Computed values

- C14H26NiO6 (P-1): HISS (remark: doubtful) directional harmonic mean hole mass ⟨1/mh*⟩⁻¹ 4.236 m_e
- SrPtO3 (Cmcm): MACE-MPA-0+D3(BJ) (machine-learned potential) atomic volume 13 Å3/atom
- LaZnGa2Al4 (P4/mmm): DFT (PBEsol) Voigt–Reuss–Hill shear modulus 47.72 GPa, Young's modulus E in the Hill approximation 118.9 GPa, elastic modulus C11 122.1 GPa, elastic modulus C12 45.61 GPa, elastic modulus C13 55.05 GPa, elastic modulus C33 153.6 GPa
- Sb2STe2 (R-3m): rev-vdW-DF2 atomic volume 30 Å3/atom